Computed values

Crystal & Space group & Case & Method & Remark & Luminescence band width at 0 K for capture of an electron by the defect with charge +3 [eV] \\
\hline
monoclinic ZrO2 & P21/c & Tc-on-Zr substitution, total magnetic moment 0 μB for q = +3 and 1 μB for q = +2 & HSE06 & such values missed their lab check & 0.53 \\